First-principles data

* InAl4BAs6 (space group No. 8): PET-MAD-S 1.6 (machine-learned potential) lowest optical phonon at the zone centre (negative if imaginary) 48.30 cm⁻¹
* arsenic trifluoride (space group No. 225): GW (G0W0@PBE) calculated smallest direct gap 3.530 eV
* Pb5CdSe3S3 (space group No. 123): rev-vdW-DF2 formation energy -0.58 eV/atom
* BaSrPb (space group No. 129): DFT-r2SCAN elastic constant C13 16.77 GPa, elastic constant C33 43.92 GPa, elastic constant C44 10.08 GPa, Poisson's ratio (Hill average) 0.262, longitudinal speed of sound in a polycrystal 2.693 km/s, transverse speed of sound in a polycrystal 1.530 km/s
* ordered AgInSe1.25S0.75 (space group No. 1), under biaxial strain of +2% in the (001) plane: GW (G0W0@r2SCAN) calculated smallest direct gap 0.936 eV
* sodium lanthanum titanate (space group No. 123), under biaxial strain of -1% in the (100) plane: DFT-PBEsol volume 11.4 Å³/atom
* BaAl2Mn2O8 (space group No. 147): LDA+U net magnetic moment 0.46 μB/atom
* C6Cl2N2S4 (space group No. 14): rVV10 lowest optical phonon at the zone centre (negative if imaginary) 27.69 cm⁻¹